Calculated properties

According to r²SCAN ΔSCF on r²SCAN+rVV10 geometries, a surface Ir atom (bonded to 9 Ir, and to F of the adsorbate; 1.2 Å below the adsorbate-free surface's top heavy atom; one of 2 alike) beside intact adsorbed TaF5 on O-covered Ir(111) (0.25 ML, fcc sites, 2×2) (coverage 0.98 per nm²) (remark: its lab check passed, but had no case like this; a bond of the surface opens) has a binding energy of the Ir 4f7/2 photoemission line (zero at the Fermi level, calibrated using one measured line) of 60.55 eV, an Ir 4f7/2 BE shift from the substrate signal of -0.26 eV, an Ir 4f7/2 CLS in the initial-state approximation, relative to the substrate peak of -0.26 eV and a ΔBE_final(Ir 4f7/2) vs. substrate peak of 0.00 eV.